Q: What does M11 give for neutral antisite tellurium on the cadmium sublattice (site 2 of 2) in BeCd<sub>2</sub>Zn<sub>5</sub>Te<sub>8</sub> (No. 160) (48-atom simulation cell)?
A: The calculated widest gap near the Fermi level is 4.899 eV, the calculated gap between filled and empty levels is 4.899 eV, the net spin moment of the cell is 2 μB and the largest spin moment on one atom is 0.775 μB.

Task: estimate the r2SCANh result for arsenic substituting for tellurium in KHgTlTe (No. 216) (1 out of 8) (remark: doubtful: the k-mesh, or the interpolation on it, may be too coarse).
Answer: calculated widest gap near the Fermi level 0.879 eV

Task: estimate the HSE06 result for bromine substituting for tellurium (site 2 of 3) in Zn<sub>2</sub>SeTe (No. 8) (1 out of 9).
Answer: calculated widest gap near the Fermi level 1.771 eV and calculated gap between filled and empty levels 0.000 eV
Measurements on undoped ZnSe0.5Te0.5 (alloy, F-43m) find a band gap of 2.12 eV.

Q: What does BLYP give for Cu2ZnSnS4 (I-4)?
A: The calculated widest gap near the Fermi level is 0.484 eV and the calculated gap between filled and empty levels is 0.484 eV.

Q: What does HSE06 give for a neutral vacancy on the strontium sublattice in RaSrBr<sub>4</sub> (No. 166) (24-atom simulation cell) (remark: doubtful: a hybrid seldom loses a moment, so this one has probably kept a false state from its start)?
A: The calculated widest gap near the Fermi level is 5.016 eV, the net spin moment of the cell is 0.000 μB and the largest spin moment on one atom is 0.000 μB.

Q: What does HSE06 give for fluorine substituting for oxygen (4-fold site) in KCrS<sub>2</sub>O<sub>8</sub> (No. 147) (1 out of 24)?
A: The calculated widest gap near the Fermi level is 3.481 eV, the calculated gap between filled and empty levels is 0.190 eV, the net spin moment of the cell is 10 μB and the largest spin moment on one atom is 2.860 μB.

Q: What does PBEsol give for a neutral lithium interstitial defect in ScInN<sub>2</sub> (No. 47) (24-atom simulation cell)?
A: The calculated widest gap near the Fermi level is 1.046 eV and the calculated gap between filled and empty levels is 0.000 eV.

Task: estimate the HISS result for a neutral oxygen interstitial defect in Fr<sub>2</sub>Na<sub>3</sub>Br<sub>5</sub> (No. 12) (30-atom simulation cell) (remark: doubtful).
Answer: calculated widest gap near the Fermi level 3.403 eV

Task: estimate the B1WC result for Mg3BN3 (P63/mmc).
Answer: calculated widest gap near the Fermi level 2.434 eV and calculated gap between filled and empty levels 2.434 eV

Q: What does HSE06 give for a neutral vacancy on the magnesium sublattice (site 1 of 2) in Mg<sub>3</sub>NiO<sub>4</sub> (No. 65) (32-atom simulation cell) (remark: doubtful)?
A: The calculated widest gap near the Fermi level is 1.747 eV.

Task: estimate the LDA result for bismuth substituting for silicon in AlSiCN (No. 156) (1 out of 18).
Answer: calculated widest gap near the Fermi level 2.019 eV and calculated gap between filled and empty levels 0.000 eV

Q: What does PBEsol give for Pb5CdSe3Te3 (Pmm2)?
A: The calculated widest gap near the Fermi level is 0.223 eV and the calculated gap between filled and empty levels is 0.223 eV.

Task: estimate the LC-ωPBE result for CaCrF6 (R-3) (remark: doubtful).
Answer: calculated widest gap near the Fermi level 9.124 eV

Q: What does PBE0-1/3 give for magnesium substituting for lead in plattnerite (PbO<sub>2</sub>) (1 out of 8)?
A: The calculated widest gap near the Fermi level is 1.817 eV, the calculated gap between filled and empty levels is 1.817 eV, the net spin moment of the cell is 2 μB and the largest spin moment on one atom is 0.888 μB.
As measured, undoped PbO2 (β, P42/mnm) has an optical gap of 1.7 eV.

Task: estimate the HSE06+D3(BJ) result for InSiTe<sub>3</sub> (No. 162).
Answer: calculated widest gap near the Fermi level 0.964 eV and calculated gap between filled and empty levels 0.964 eV

Q: What does HSE06 give for CsSc<sub>3</sub>Cu<sub>2</sub>Te<sub>6</sub> (No. 12)?
A: The calculated widest gap near the Fermi level is 0.756 eV and the calculated gap between filled and empty levels is 0.756 eV.

Q: What does PBEsol give for a neutral hydrogen interstitial defect in RbBeCl<sub>3</sub> (No. 36) (30-atom simulation cell)?
A: The calculated widest gap near the Fermi level is 2.378 eV and the calculated gap between filled and empty levels is 2.378 eV.

Task: estimate the PBEsol result for Ga<sub>2</sub>BP<sub>3</sub> (No. 8).
Answer: calculated widest gap near the Fermi level 0.679 eV and calculated gap between filled and empty levels 0.679 eV

Task: estimate the HSE06 result for neutral antisite titanium on the zinc sublattice in ZnTiN<sub>2</sub> (No. 122) (40-atom simulation cell).
Answer: calculated widest gap near the Fermi level 2.576 eV and calculated gap between filled and empty levels 0.000 eV

Q: What does HISS give for germanium substituting for phosphorus (site 2 of 4) in a sheet of SiP<sub>2</sub> (1 out of 32) (remark: doubtful)?
A: The calculated widest gap near the Fermi level is 1.334 eV.

Q: What does M05 give for NaLi<sub>2</sub>AcP<sub>2</sub> (No. 164)?
A: The calculated widest gap near the Fermi level is 2.355 eV and the calculated gap between filled and empty levels is 2.355 eV.

Q: What does LDA give for ZrBr<sub>2</sub>I<sub>2</sub> (No. 15)?
A: The calculated widest gap near the Fermi level is 1.797 eV and the calculated gap between filled and empty levels is 1.797 eV.

Q: What does PBEsol give for Mg<sub>2</sub>CdS<sub>2</sub>Se (No. 36)?
A: The calculated widest gap near the Fermi level is 2.281 eV and the calculated gap between filled and empty levels is 2.281 eV.

Task: estimate the HSE06 result for gallium substituting for mercury (site 3 of 4) in MgHg<sub>4</sub>Te<sub>5</sub> (No. 8) (1 out of 12).
Answer: calculated widest gap near the Fermi level 0.207 eV and calculated gap between filled and empty levels 0.000 eV